Simulation summary

* chalcopyrite ZnSnP2 (I-42d): DFT (PBEsol) mass per unit volume 4.579 g/cc, mean NN distance 2.401 Å, lattice constant a 5.624 Å, lattice parameter c 11.29 Å, mean distance d_avg of the 4 nearest atoms from the Sn site 2.518 Å [lab value: density = 4.52 g/cm³ (chalcopyrite, 298 K, X-ray), a = 5.65, c = 11.3 Å (chalcopyrite, 298 K)]
* calcite-type InBO3 (R-3c): DFT (PBEsol) mass per unit volume 5.508 g/cc, mean NN distance 1.539 Å, lattice constant a 4.847 Å, lattice parameter c 15.44 Å, mean distance d_avg of the 6 nearest atoms from the In site 2.168 Å [lab value: a = 4.823, c = 15.456 Å (calcite type)]
* monoclinic Rb2PNO6 (Pm): DFT (PBEsol) mass per unit volume 2.679 g/cc, mean NN distance 1.664 Å, lattice constant a 4.817 Å, b lattice parameter 5.775 Å, lattice parameter c 7.251 Å, cell angle beta (conventional cell) 106.5 °
* CdBe3S2Te2 (Cmm2): DFT (r2SCAN) mass per unit volume 4.524 g/cc, mean NN distance 2.301 Å, lattice constant a 7.764 Å, b lattice parameter 7.901 Å, lattice parameter c 5.491 Å, mean distance d_avg of the 4 nearest atoms from the Be site 2.336 Å
* tetragonal HfSiZr2O8 (I-42m): DFT (PBEsol) mass per unit volume 6.784 g/cc, mean NN distance 1.888 Å, lattice constant a 4.938 Å, lattice parameter c 10.38 Å, mean distance d_avg of the 4 nearest atoms from the Si site 1.680 Å
* GaP (P-6m2), at 1.5 GPa: r²SCAN+rVV10 mass per unit volume 3.849 g/cc, mean NN distance 2.239 Å, minimum nearest-neighbour distance for Ga 2.239 Å [lab value: GaP (zincblende, F-43m) at ambient pressure: density = 4.13 g/cm³ (300 K)]
* antifluorite magnesium stannide: DFT (PBEsol) mass per unit volume 3.623 g/cc, mean NN distance 2.920 Å, lattice constant a 6.744 Å, mean distance d_avg of the 8 nearest atoms from the Sn site 2.920 Å [lab value: density = 3.66 g/cm³ (300 K), a = 6.8 Å (β, fcc)]
* trigonal ordered HfS1.5Te0.5 (P3m1): PBE+D3(BJ) mass per unit volume 6.807 g/cc, mean NN distance 2.596 Å, lattice constant a 3.662 Å, lattice parameter c 12.20 Å, mean distance d_avg of the 6 nearest atoms from the Hf site 2.627 Å
* Cd2BiAsS6 (P-31c): DFT (PBE) mass per unit volume 4.525 g/cc, mean NN distance 2.523 Å, lattice constant a 6.630 Å, lattice parameter c 13.52 Å
* BeCo (Pm-3m): DFT (PBEsol) mass per unit volume 6.686 g/cc, mean NN distance 2.221 Å, lattice constant a 2.565 Å, mean distance d_avg of the 8 nearest atoms from the Co site 2.221 Å [lab value: density = 6.307 g/cm³ (X-ray density), a = 2.61 Å (CsCl type, 298 K)]
* orthorhombic Sc3YAl2N6 (Pmm2): DFT (r2SCAN) mass per unit volume 4.527 g/cc, mean NN distance 2.143 Å, lattice constant a 3.110 Å, b lattice parameter 4.556 Å, lattice parameter c 9.364 Å, mean distance d_avg of the 6 nearest atoms from the Y site 2.313 Å
* cubic ordered SrTi0.5Hf0.5O3 (Fm-3m): DFT (PBEsol) mass per unit volume 6.484 g/cc, mean NN distance 2.133 Å, lattice constant a 7.988 Å, mean distance d_avg of the 6 nearest atoms from the Hf site 2.046 Å